First-principles data

[DFT-r2SCAN] Ni21Pb2P6 in Fm-3m, (111) surface, no spin: γ_surf = 1.44 J/m^2
[DFT-r2SCAN] Sc2Zn2In(211) surface in P4/mbm, no. 127: γ_surf = 1.36 J/m^2
[r²SCAN+rVV10] La2IrGa in Amm2, (001) surface: γ_surf = 0.87 J/m^2
[DFT-r2SCAN] Fe8Co2Ga in C2/m, (10-1) surface: γ_surf = 2.29 J/m^2
[DFT-r2SCAN] chalcopyrite BeSiAs2(101) surface in I-42d, no. 122: γ_surf = 1.07 J/m^2
[DFT-r2SCAN] Zr2ZnAl3(02-21) surface in R-3m, no. 166: γ_surf = 1.85 J/m^2
[r²SCAN+rVV10] CaCd3S4(221) surface in P-43m, no. 215: γ_surf = 0.72 J/m^2
[DFT-r2SCAN] Y3Ge2(100) surface in P4/mbm, no. 127: γ_surf = 1.17 J/m^2
[DFT-r2SCAN] K3AsSe3(210) surface in P2_13, no. 198: γ_surf = 0.26 J/m^2
[r²SCAN+rVV10] Th3RuTe2(10-1) surface in C2/m, no. 12: γ_surf = 0.95 J/m^2
[DFT-r2SCAN] Lu2CoAl3(10-10) surface in P6_3/mmc, no. 194: γ_surf = 1.48 J/m^2
[r²SCAN+rVV10] indium(I) fluoride (InF) in Pbcm, no. 57, (100) surface plane: γ_surf = 0.23 J/m^2
[DFT-r2SCAN] BaRu2O6(11-22) surface in P-31m, no. 162: γ_surf = 0.76 J/m^2
[DFT-r2SCAN] Ba2ZnS3 in Pnma, (013) surface: γ_surf = 0.39 J/m^2
[DFT-r2SCAN] AcNbO4(101) surface in I4_1/a, no. 88: γ_surf = 0.99 J/m^2
[DFT-r2SCAN] Au3Sb(012) surface in Pmmn, no. 59: γ_surf = 0.47 J/m^2
[r²SCAN+D4] Sb3Se4(201) surface in C2/m, no. 12: γ_surf = 0.08 J/m^2
[DFT-r2SCAN] LiSnTe2(10-17) surface in R-3m, no. 166: γ_surf = 0.27 J/m^2
[DFT-r2SCAN] Ta3Al(221) surface in Pm-3n, no. 223: γ_surf = 2.36 J/m^2
[DFT-r2SCAN] Ti6C3O2(131) surface in C2/m, no. 12: γ_surf = 1.79 J/m^2
[DFT-r2SCAN] In5As3Se3(110) surface in Pmm2, no. 25: γ_surf = 0.57 J/m^2
[DFT-r2SCAN] PmCd2Sn(111) surface in P4/mmm, no. 123: γ_surf = 0.90 J/m^2
[DFT-r2SCAN] Ca2OsAl3(10-10) surface in P6_3/mmc, no. 194: γ_surf = 0.98 J/m^2
[r²SCAN+rVV10] Ce2FeRu3 in R-3m, (02-21) surface (remark: perhaps lowered by a distortion): γ_surf = 1.77 J/m^2